Computed values

With PBEsol on r2SCAN+rVV10 geometries, we obtain for a free-standing (001) film of 6 cation layers cut from polar orthorhombic (Pca21) Hf0.5Zr0.5O2 (polar axis c, Hf and Zr in alternate planes, with 1 H2O taken up on each face and 1 × (H⁺ taken off on the positive face and H⁺ added on the negative face) per 26 Å² cell) (remark: not checked against measurements; sensitive to the arrangement of H) a vacuum-level shift on going from the negatively to the positively polarised face of 1.11 eV.

Calculations on Ta lattice sites left vacant at random in TaN in No. 187 (mean over directions with stationary atoms, defect-to-lattice-site ratio 11.8:100, or 24% of the tantalum positions) with PBEsol + Kubo-Greenwood (remark: not checked against measurements; unreliable and perhaps mostly an artifact, as the method gives even the perfect crystal a sizable resistivity; the host has few or slow carriers, so it may be off severalfold; a cell changed shape, which a film might not allow) yield a residual (zero-temperature) resistivity of 497 uOhm cm and a ρ_res/c (c = defect concentration) of 42 μΩ cm per % of sites.

Calculations on dissociative electron capture by gaseous IrF3(NH2) to form the IrF3⁻ anion and neutral NH2 with B2GP-PLYP-D3(BJ)//ωB97X-D3(BJ) (remark: not checked against measurements; a ground state's spin is unsure) yield a thermochemical reaction threshold ΔE(0 K) of 0.19 eV.

With HSE06-D3(BJ)//r2SCAN+rVV10, we obtain for the etch step (*Ge)2SiF2 → the surface without it + SiF2(g) (SiF2 leaving; once the site has reacted with 1 F2; Ge in place of three of the site's Si neighbours) on Si(100)-(2×1):F with one F on each dimer atom (cell area 1.18 nm²) (remark: r2SCAN+rVV10 missed its lab check on barriers; a lower path may exist; no saddle was found) an Ea of 2.97 eV and an overall barrier including desorption (largest rise from any state to a later one) of 2.97 eV.

With HISS, we obtain for an O dangling bond (backed by one Al) near the interface of amorphous Al2O3 on monolayer WSe2 (1.2 Å into the amorphous Al2O3 from interface 2, Fermi level at the VBM of monolayer WSe2, against H2 molecules) (remark: one site in one model; the defect moves or rebonds away from this site; not checked against measurements) a defect formation energy at charge -1, measured from the H-passivated configuration of the site of 1.64 eV.

With HSE06 + transition-state theory with a kT/h prefactor, we obtain for a Si dangling bond (backed by three C) near the interface of SiO2 on the polar faces of 4H-SiC (model 3) (0.6 Å into the 4H-SiC from interface 1, the Si face, (0001), of 4H-SiC against SiO2, total charge 0, reaction: Si• + H2 → Si-H + H) (remark: one path at one site in one model; the released atom ends up bonded, not free; this method missed its lab check) a decadic logarithm of the ZPVE-corrected rate constant of the reverse reaction in s⁻¹ at 125 °C of -12.9 and a decadic logarithm of the ZPVE-corrected rate constant of the reverse reaction in s⁻¹ at 400 °C of -2.1.

Calculations on silicon (space group Fd-3m) substitutionally doped with arsenic to 7.7×10²⁰ atoms/cm³ (1.56 atomic percent) (periodic dopants in charge state q = 0, undoped lattice parameters from r2SCAN, w/o SOC) with DFT-r2SCAN (remark: the same calculation in HSE06 missed its lab check) yield a Fermi energy EF above the valence-band maximum (VBM) of 0.990 eV, an electron conductivity effective mass of 0.370 mₑ and a bare plasma energy of 1.70 eV.

With harmonic transition-state theory on RPBE//rev-vdW-DF2, we obtain for NH3(ads) → NH2(ads) + H(ads) on Al3Sc(111) with mixed Al/Sc termination a log10 of the forward rate constant in s⁻¹ at 200 °C of -1.1, a log10 of the forward rate constant in s⁻¹ at 300 °C of 1.1, a log10 of the forward rate constant in s⁻¹ at 400 °C of 2.7, a log10(k_rev/s⁻¹) at 300 °C, per site at unit coverages of -0.8 and a base-10 logarithm of the reactive sticking coefficient at 300 °C of -8.9.